Simulation summary

At the r²SCAN level, a H$_\text{i}$-Vac$_\text{Si}$ pair in low quartz (O$_2$Si) (charge -1, C1 symmetry, local vibrational mode: the 3rd highest of 3, mainly a stretch of O-O, in a phonon gap) (remark: its lab check passed, but had no case like this; may depend on the cell's size and k-points) shows a harmonic vibrational wavenumber of 965 cm⁻¹, a harmonic vibrational frequency with ¹⁸O substituted for ¹⁶O at the defect O atom of 944 cm⁻¹ and a harmonic vibrational frequency with one ¹⁶O atom 1.49 Å from the defect's O replaced by ¹⁸O of 942 cm⁻¹.
According to rev-vdW-DF2, the band of the symmetric Si-H stretch of SiH2 bonded to C and Ge (one mode per cell) at the reacting site after the step SiH3CH3(g) → SiH2CH3* + H* (at neighbouring atoms of two dimers in one row (bare Ge and bare Ge)) on clean, 2×1-reconstructed (001) face of silicon (2.4 nm² cell) (remark: the product may have lower forms) has an ω$_{harm}$ of 2129 cm⁻¹.
According to r²SCAN+rVV10, the band of the rock of NH2 bonded to two Si (one mode per cell) at the reacting site after the step N-MoCl4* + NH3 → N-MoCl3(NH2)* + HCl (earlier: MoCl5 binds at N-H and loses Cl as HCl; one surface proton had also moved) on β-Si$_3$N$_4$(0001) with NH$_2$ and NH coverages of 6.0 and 6.0 nm⁻² (1.5 nm² cell) (remark: such values missed their lab check in r2SCAN+rVV10; the product may have lower forms; less sure, as it couples to atoms that were held) has an ω$_{harm}$ of 775 cm⁻¹.
According to PBEsol at r²SCAN's lattice, a H$_\text{i}$-Cl$_\text{O}$ pair in alpha-Al$_2$O$_3$ (R-3c, no. 167) (charge 0, C1 symmetry, local vibrational mode: the highest of 3, an asymmetric Al-H-Al stretch) (remark: rough, as the stretch pulls hard on its neighbours) has a harmonic vibrational frequency (80-site supercell, single k-point) of 2393 cm⁻¹.